Computed values

Ge11Si in #156 | DFT-r2SCAN (remark: doubtful: it includes the strain energy of another functional's geometry) | formation energy from the elements: 0.01 eV per atom
Ni3Sn in P63/mmc | DFT-PBE | formation energy from the elements: -0.19 eV per atom [experiment: formation enthalpy -93.8 kJ/mol (LT, 298 K)]
Ga3Pt2 in #164 | DFT-PBEsol | formation energy from the elements: -0.63 eV per atom
CdMg2O4Zn in #160 | PBE+D3(BJ) (remark: doubtful: it includes the strain energy of another functional's geometry) | formation energy from the elements: -2.05 eV per atom
CdPb3Se2Te2 in #160 | PET-OMat-S (machine-learned potential) | formation energy from the elements: -0.45 eV per atom
ordered CrSe0.5Te0.5 in #99, nanosheet, 1-layer | SevenNet-0 (machine-learned potential) (remark: doubtful: it includes the strain energy of another functional's geometry) | formation energy from the elements: -0.22 eV per atom
Ag2NiSn in #31 | DFT-PBEsol | formation energy from the elements: 0.01 eV per atom
ReSTe in #216 | DFT (LDA) (remark: doubtful: it includes the strain energy of another functional's geometry) | formation energy from the elements: -0.46 eV per atom
AlAsGa2InSb3 in #8 | DFT (LDA) | formation energy from the elements: -0.15 eV per atom
W3MoS8 in Imm2 | PBE+D3(BJ) | formation energy from the elements: -0.98 eV per atom
AlB4Mg in #71 | DFT-PBEsol | formation energy from the elements: -0.13 eV per atom
Ga2Al2Sb3As in R3m | DFT-PBE | formation energy from the elements: -0.19 eV per atom
Ga2AlP2As in P3m1 | PET-MAD-S 1.6 (machine-learned potential) | formation energy from the elements: -0.56 eV per atom
ordered CdS0.8Se0.2 in #160 | AM05 (remark: doubtful: it includes the strain energy of another functional's geometry) | formation energy from the elements: -0.60 eV per atom
AlAs2GaInSb in #5 | MACE-MPA-0 (machine-learned potential) | formation energy from the elements: -0.26 eV per atom
Ge2Ni2PdPtSi2 in #6 | DFT-r2SCAN | formation energy from the elements: -0.43 eV per atom
Hf3SSe5 in #8 | PET-OMAD-S+D3(BJ) (machine-learned potential) | formation energy from the elements: -1.37 eV per atom
LiCdPtSn in F-43m | PET-OMAD-S (machine-learned potential) | formation energy from the elements: -0.50 eV per atom
FeB-type SiTi | SevenNet-l3i5 (machine-learned potential) | formation energy from the elements: -0.80 eV per atom [experiment: formation enthalpy -39.2 kcal/mol (orthorhombic)]
Ge3Sn in P3m1 | DFT-r2SCAN | formation energy from the elements: 0.07 eV per atom
α-ClCs in #221 | PET-OMAD-S (machine-learned potential) | formation energy from the elements: -2.00 eV per atom [experiment: formation enthalpy -432.9 kJ/mol (B2, 298 K)]
AsTi in #194 | DFT-r2SCAN (remark: doubtful: it includes the strain energy of another functional's geometry) | formation energy from the elements: -1.07 eV per atom
ordered SnS1.25Se0.75 in #8 | optB88-vdW (remark: doubtful: it includes the strain energy of another functional's geometry) | formation energy from the elements: -0.38 eV per atom
S2Se2Ta3 in #8 | DFT-PBE | formation energy from the elements: -0.78 eV per atom